{"compound": "Th4CoPd14In", "space_group": "C2/m", "system": "(112) surface", "method": "r²SCAN", "E_surf [J/m²]": 1.58}
{"compound": "Mn2IF3", "space_group": "C2", "system": "(001) surface plane", "method": "r²SCAN+U", "E_surf [J/m²]": 0.11}
{"compound": "cesium iron oxide (CsFeO2)", "space_group": "Pnma", "system": "(100) surface plane", "method": "r²SCAN+U", "E_surf [J/m²]": 0.81}
{"compound": "CuAlBPN4", "space_group": "I-4", "system": "(100) surface plane", "method": "r²SCAN", "E_surf [J/m²]": 2.41}
{"compound": "monoclinic CrS", "system": "(011) surface plane", "method": "r²SCAN", "E_surf [J/m²]": 0.72}
{"compound": "sodium aluminum telluride (NaAlTe2)", "space_group": "C2", "system": "(10-1) surface plane", "method": "r²SCAN", "E_surf [J/m²]": 0.09}
{"compound": "intermetallic Mn4Ir3Al", "space_group": "I-4m2", "system": "(112) surface plane", "method": "r²SCAN", "E_surf [J/m²]": 2.11}
{"compound": "intermetallic Zr4PtGa3", "space_group": "Imm2", "system": "(001) surface plane", "method": "r²SCAN", "E_surf [J/m²]": 1.43}
{"compound": "CaMnO3", "space_group": "Pnma", "system": "(100) surface", "method": "r²SCAN", "E_surf [J/m²]": 1.36}
{"compound": "sodium zinc tin oxide (Na2ZnSnO4)", "space_group": "I-42m", "system": "(101) surface plane", "method": "r²SCAN", "E_surf [J/m²]": 0.94}
{"compound": "mercury tin sulfide (HgSnS)", "space_group": "P2_1/m", "system": "(101) surface plane", "method": "r²SCAN+rVV10", "E_surf [J/m²]": 0.24}
{"compound": "cuprokalininite (CuCr2S4)", "system": "(311) surface plane", "method": "r²SCAN", "E_surf [J/m²]": 0.85}
{"compound": "β-TeO2", "space_group": "Pbca", "system": "(001) surface", "method": "r²SCAN+rVV10", "E_surf [J/m²]": 0.23}
{"compound": "Fe2Co4AlSi", "space_group": "P4/mmm", "system": "(112) surface", "method": "r²SCAN", "E_surf [J/m²]": 2.53}
{"compound": "BaTeO3", "space_group": "P2_1/m", "system": "(001) surface plane", "method": "r²SCAN", "E_surf [J/m²]": 0.21}
{"compound": "intermetallic Rh6BeAl5", "space_group": "P4/mmm", "system": "(001) surface plane", "method": "r²SCAN", "E_surf [J/m²]": 2.62}
{"compound": "Al2Ge2O7", "space_group": "P-1", "system": "(-121) surface plane", "method": "r²SCAN", "E_surf [J/m²]": 1.17}
{"compound": "cadmium hafnium oxide (CdHf2O5)", "space_group": "Cmcm", "system": "(001) surface plane", "method": "r²SCAN", "E_surf [J/m²]": 1.01}
{"compound": "OsSb2O6", "space_group": "C2/c", "system": "(100) surface plane", "method": "r²SCAN", "E_surf [J/m²]": 0.60}
{"compound": "Mg4NiMn3O8", "space_group": "C2/m", "system": "(11-1) surface", "method": "r²SCAN+U", "E_surf [J/m²]": 0.94}
{"compound": "chalcopyrite LiInS2", "system": "(110) surface plane", "method": "r²SCAN+rVV10", "E_surf [J/m²]": 0.68}
{"compound": "intermetallic KAu", "space_group": "Fm-3m", "system": "(311) surface plane", "method": "r²SCAN", "E_surf [J/m²]": 0.26}
{"compound": "intermetallic ZrNb3Mn8", "space_group": "Cm", "system": "(111) surface plane", "method": "r²SCAN", "E_surf [J/m²]": 2.28}
{"compound": "Cr6SbSe5", "space_group": "P-62m", "system": "(10-10) surface plane", "method": "r²SCAN+rVV10", "E_surf [J/m²]": 0.84}
{"compound": "Fe2AlB2 MAB phase", "system": "(111) surface plane", "method": "r²SCAN", "E_surf [J/m²]": 2.32}
{"compound": "Mg2(BO3)(OH)", "space_group": "Pna2_1", "system": "(100) surface plane", "method": "r²SCAN+rVV10", "E_surf [J/m²]": 1.22}
{"compound": "magnesium titanium tantalum nitride (MgTiTa2N4)", "space_group": "Pmma", "system": "(102) surface plane", "method": "r²SCAN", "E_surf [J/m²]": 2.46}
{"compound": "cesium potassium copper fluoride (CsKCu4F12)", "space_group": "I-4m2", "system": "(100) surface plane", "method": "r²SCAN", "E_surf [J/m²]": 0.49}
{"compound": "zirconium titanium carbide (ZrTi5C6)", "space_group": "C2/m", "system": "(131) surface plane", "method": "r²SCAN", "E_surf [J/m²]": 1.72}
{"compound": "V6Fe12Ga5Ge", "space_group": "Cmmm", "system": "(110) surface", "method": "r²SCAN", "E_surf [J/m²]": 2.39}
{"compound": "silver vanadium oxide (Ag3VO4)", "space_group": "Pmn2_1", "system": "(120) surface plane", "method": "r²SCAN", "E_surf [J/m²]": 0.40}
{"compound": "WMn4SiB2", "space_group": "I4/mcm", "system": "(112) surface", "method": "r²SCAN", "E_surf [J/m²]": 2.21}